DFT results

formula & symmetry & theory & average volume per atom [Å3/atom] \\
\hline
Cd$_2$Fe$_2$O$_5$ (cadmium iron oxide) & Ima2 & r²SCAN+rVV10 & 12 \\
Ca2AlSbO6 & R-3 & r²SCAN & 11 \\
CsFeF$_4$ (cesium iron fluoride) & P4/mmm & GGA-PBE & 18 \\
ThHfO$_4$ (thorium hafnium oxide) & I4$_1$/a & HSE & 13 \\
CsGa$_2$Cl$_7$ (cesium gallium chloride) & C2 & GGA-PBE & 46 \\
CuN$_2$I$_2$ & C2/m & r²SCAN & 31 \\
LiNi2Si & Fm-3m & GGA-PBE & 11 \\
BaCaP$_2$S$_6$ & P2$_1$ & GGA-PBE & 25 \\